ZnHgTe2 [P-4m2] was studied in PBEsol+D3(BJ)-ATM, where its Debye temperature Θ_D from the average sound velocity equals 169.6 K.
In3GaN4 [Pm] was studied in GGA-PBE (remark: doubtful), where its Debye temperature Θ_D from the average sound velocity equals 408.9 K.
NiRu3Si8 [Pm-3m] was studied in PET-OMat-S (machine-learned potential), where its Debye temperature Θ_D from the average sound velocity equals 414.0 K.
Be3B2O6 [P42/mnm] was studied in MACE-MPA-0 (machine-learned potential), where its Debye temperature Θ_D from the average sound velocity equals 1021 K.
Within GGA-PBE, InGaAl2P2N2 [Pm] (remark: doubtful) is found to have a Debye temperature Θ_D from the average sound velocity of 476.5 K.
Within PET-OMat-S (machine-learned potential), TiWO4 [Pc] is found to have a Debye temperature Θ_D from the average sound velocity of 481.3 K.
Within PET-OMat-S (machine-learned potential), Sn3PbSe3S [P4/mmm] is found to have a Debye temperature Θ_D from the average sound velocity of 209.9 K.
Mg5ZnSi2O10 [C2/m] was studied in SevenNet-l3i5 (machine-learned potential), where its Debye temperature Θ_D from the average sound velocity equals 666.5 K.
MgHf2O5 [Cmcm] was studied in GGA-PBEsol, where its Debye temperature Θ_D from the average sound velocity equals 426.5 K.
Within MACE-MPA-0 (machine-learned potential), SrCa3 [Pm-3m] is found to have a Debye temperature Θ_D from the average sound velocity of 176.0 K.
Within GGA-PBEsol, NiCdZnSn [P3m1] is found to have a Debye temperature Θ_D from the average sound velocity of 208.3 K.
Within r²SCAN, Si3C5 [P-43m] is found to have a Debye temperature Θ_D from the average sound velocity of 1316 K.
Sr3HfTa2O9 [Cmmm] was studied in MACE-MPA-0 (machine-learned potential), where its Debye temperature Θ_D from the average sound velocity equals 431.8 K.
Hf3ZrAl4N8 [P-3m1] was studied in PET-OMat-S (machine-learned potential), where its Debye temperature Θ_D from the average sound velocity equals 656.9 K.
Y3LuN4 [Pm-3m] was studied in GGA-PBE, where its Debye temperature Θ_D from the average sound velocity equals 566.1 K and its highest phonon frequency at q = 0 for the cell used in the calculation equals 445.3 cm-1.
ZnCd3O4 [P-43m] was studied in vdW-DF, where its Debye temperature Θ_D from the average sound velocity equals 254.6 K.
Sr4Al3GaSi4H4 [P3m1] was studied in PET-OMat-S (machine-learned potential), where its Debye temperature Θ_D from the average sound velocity equals 433.6 K.
zirconium germanate (ZrGeO4) [P21/c] was studied in MACE-MPA-0 (machine-learned potential), where its Debye temperature Θ_D from the average sound velocity equals 629.1 K.
AuAg9InBi [Amm2] was studied in PET-MAD-S 1.6 (machine-learned potential), where its Debye temperature Θ_D from the average sound velocity equals 171.1 K.
Within GGA-PBE, PdNiBi2 [P-3m1] is found to have a Debye temperature Θ_D from the average sound velocity of 194.6 K.
ScInAlBP4 [Cm] was studied in GGA-PBEsol, where its Debye temperature Θ_D from the average sound velocity equals 391.0 K.
Within PET-MAD-S 1.6 (machine-learned potential), Cd2SeS [P-4m2] is found to have a Debye temperature Θ_D from the average sound velocity of 190.7 K.
Within r²SCAN, Mo3WO12 [Im-3m] is found to have a Debye temperature Θ_D from the average sound velocity of 694.7 K.
CsRbLiInCl6 [F-43m] was studied in MACE-MPA-0 (machine-learned potential), where its Debye temperature Θ_D from the average sound velocity equals 172.0 K.